Computed values

1. triclinic AlSc₇La₈O₂₄ (No. 2), (021) surface plane: r2SCAN meta-GGA surface energy 1.2 J/m2
2. La8TiIr24Ga15 (Cmm2), (021) surface: r2SCAN meta-GGA surface energy 1.7 J/m2
3. cubic Th₃Tb (No. 221), (111) surface plane: r2SCAN meta-GGA surface energy 1.0 J/m2
4. orthorhombic BeDyCsTe₃ (No. 63), (110) surface plane: r2SCAN meta-GGA surface energy 0.3 J/m2
5. tetragonal Co₄Ti₄Ge₇ (No. 139), (211) surface plane, without spin polarization: r2SCAN meta-GGA surface energy 1.8 J/m2
6. tetragonal Nb₃B₂ (No. 127), (111) surface plane: DFT (PBEsol) surface energy 3.4 J/m2
7. La3GaC (Pm-3m), (111) surface: r2SCAN meta-GGA surface energy 0.9 J/m2
8. monoclinic V₅TiC₄ (No. 12), (112̄) surface plane: DFT (PBEsol) surface energy 2.3 J/m2